Simulation summary

| Compound | System | Method | Remark | log10 of the rate of passing over the activation barrier in s⁻¹ per available site, gas reactant at 1 Torr, 25 °C | log10 of the rate of passing over the activation barrier in s⁻¹ per available site, gas reactant at 1 Torr, 250 °C | log10 of the rate of passing over the activation barrier in s⁻¹ per available site, gas reactant at 1 Torr, 600 °C |
|---|---|---|---|---|---|---|
| silicon (100)-(2×1) with a single hydrogen on each dimer atom | etch step (*Si)2(*SiH)SiF + HF(g) → (*Si)2SiF2 + *SiH2 (HF breaking the Si-Si dimer bond), surface area of 1.18 nm² per cell | transition-state theory on RPBE//r²SCAN+rVV10 | r2SCAN+rVV10 missed its lab check on barriers | -20.1 | -10.1 | -4.7 |